Calculated properties

[GGA-PBEsol] rock-salt SnSe (Fm-3m), neutral Se vacancy, 32-atom cell, Se-rich (remark: doubtful): energy of formation = 2.00 eV
[GGA-PBE] cubic BiRuY (F-43m), V_Y[0], 24-atom host supercell, chemical potentials taken from the elemental phases: energy of formation = 2.86 eV
[r²SCAN] monoclinic W₂Nb₂CN₃ (Pm), V_N[0] (site 3 of 3), 24-atom host supercell, chemical potentials taken from the elemental phases: energy of formation = 3.30 eV
[GGA-PBEsol] cubic Laves phase Pd₂Sr, Hᵢ[0], 24-site supercell, μ_Pd at the Pd-rich limit: energy of formation = -0.16 eV
[GGA-PBEsol] trigonal ordered Ga₀.₅Al₀.₅P (P3m1), Hᵢ[0], 36-atom host supercell, chemical potentials taken from the elemental phases: energy of formation = 1.86 eV
[DFT-LDA] triclinic ordered WSe₁.₂₅Te₀.₇₅ (P1), V_Se[0] (site 3 of 5), 24-atom host supercell, chemical potentials taken from the elemental phases (remark: doubtful: it includes the strain energy of another functional's geometry): energy of formation = 3.73 eV
[GGA-PBEsol] MoAl5 (P6322), neutral Al-on-Mo antisite, 48-atom cell, Mo-rich (remark: doubtful): energy of formation = 2.75 eV
[PET-MAD-S 1.6 (machine-learned potential)] monoclinic ordered Zr₀.₄Ti₀.₆N (C2/m), Ti_Zr[0], 30-atom host supercell, chemical potentials taken from the elemental phases: energy of formation = -0.04 eV
[r²SCAN] orthorhombic AlGa₃Mg₂O₈ (Imm2), V_Ga[0] (6-fold site), 28-atom host supercell, chemical potentials taken from the elemental phases (remark: doubtful: it includes the strain energy of another functional's geometry): energy of formation = 9.90 eV
[MACE-MPA-0 (machine-learned potential)] hexagonal Rh₃LaB₂ (P6/mmm), V_Rh[0], 36-atom host supercell, chemical potentials taken from the elemental phases: energy of formation = 2.87 eV
[SevenNet-l3i5 (machine-learned potential)] monoclinic ordered Ga₁.₅Al₀.₅O₃ (Cm), V_Ga[0] (site 2 of 3), 40-atom host supercell, chemical potentials taken from the elemental phases: energy of formation = 8.96 eV
[DFT-LDA] zinc aluminate spinel (Fd-3m), Zn_Al[0], 28-atom host supercell, chemical potentials taken from the elemental phases (remark: doubtful: it includes the strain energy of another functional's geometry): energy of formation = 6.04 eV
[GGA-PBEsol] monoclinic ordered W₀.₆Mo₀.₄N (Cm), V_W[0] (site 3 of 3), 30-atom host supercell, chemical potentials taken from the elemental phases: energy of formation = -1.70 eV
[PET-MAD-S 1.6+D3(BJ) (machine-learned potential)] trigonal AlInScN₃ (P3m1), V_N[0] (next to 3 In and 3 Sc), biaxially strained by -1.5% in the (0001) plane, supercell of 24 atoms, pure-element chemical potentials: energy of formation = 2.84 eV
[PBE+D3(BJ)] orthorhombic ordered NbS₁.₅Te₀.₅ (Pmn2₁), Hᵢ[0], 24-atom host supercell, chemical potentials taken from the elemental phases: energy of formation = -0.49 eV
[MACE-MPA-0 (machine-learned potential)] monoclinic ordered Mg₀.₅Zn₀.₅O (Cm), Liᵢ[0], 36-atom host supercell, chemical potentials taken from the elemental phases: energy of formation = 0.20 eV
[PBE+D3(BJ)] trigonal ordered MoS₀.₅Se₁.₅ (P3m1), S_Mo[0] (next to 3 S and 3 Se), 24-atom host supercell, chemical potentials taken from the elemental phases: energy of formation = 5.59 eV
[r2SCAN+rVV10] NiWO4 (P2/c), neutral W-on-Ni antisite, 24-atom cell, from the pure elements (remark: not the ground state): energy of formation = 1.26 eV
[PET-MAD-S 1.6 (machine-learned potential)] Cd2AsP3 (C2), neutral P interstitial, 24-atom cell, from the pure elements: energy of formation = 1.33 eV
[PET-OMat-S (machine-learned potential)] W2MoS6, neutral S vacancy (next to 2 Mo and 1 W) in a sheet, 27-atom cell, from the pure elements: energy of formation = 2.90 eV
[r²SCAN] rhombohedral AlInNSb (R3m), In_Al[0], 28-atom host supercell, chemical potentials taken from the elemental phases: energy of formation = 1.37 eV
[PET-OMAD-S+D3(BJ) (machine-learned potential)] monoclinic ordered Sb₂Se₁.₂₅S₁.₇₅ (Pm), V_Se[0] (site 3 of 5), 40-atom host supercell, chemical potentials taken from the elemental phases: energy of formation = 1.72 eV
[r²SCAN] FeB-type hafnium monosilicide, Siᵢ[0], 32-site supercell, μ_Hf at the Hf-rich limit: energy of formation = 6.44 eV
[PW91] cubic BaZrO3 (Pm-3m), neutral Ba vacancy, 40-atom cell, from the pure elements (remark: doubtful: it includes the strain energy of another functional's geometry): energy of formation = 8.04 eV
[WC] CoNiSi4 (R-3m), neutral O interstitial, 24-atom cell, from the pure elements (remark: doubtful: it includes the strain energy of another functional's geometry): energy of formation = -0.37 eV
[GGA-PBE] monoclinic Sn₂Si₄C₅Ge (Pm), V_Si[0] (site 2 of 4), 24-atom host supercell, chemical potentials taken from the elemental phases: energy of formation = 2.20 eV
[r²SCAN] monoclinic Al₆MoTi (C2/m), Nᵢ[0], 24-atom host supercell, chemical potentials taken from the elemental phases: energy of formation = 0.17 eV
[LAK] hexagonal Laves phase Al₂Hf, V_Hf[0], 36-site supercell, μ_Hf at the Hf-rich limit (remark: doubtful: it includes the strain energy of another functional's geometry): energy of formation = 3.02 eV
[r²SCAN] GaBSb2 (R3m), neutral Sb-on-Ga antisite, 28-atom cell, from the pure elements: energy of formation = 2.38 eV
[PET-OMAD-S (machine-learned potential)] tetragonal BiZnCaF (P4/nmm), Hᵢ[0], 32-atom host supercell, chemical potentials taken from the elemental phases: energy of formation = 0.61 eV
[PET-MAD-S 1.6 (machine-learned potential)] orthorhombic Ti₂CN (Pmmn), Hᵢ[0], 32-atom host supercell, chemical potentials taken from the elemental phases: energy of formation = 1.37 eV
[DFT-LDA] GaS (R-3m), neutral F interstitial, under +2.4% of biaxial strain in the (0001) plane, 64-atom cell, S-rich (remark: doubtful: it includes the strain energy of another functional's geometry): energy of formation = -2.61 eV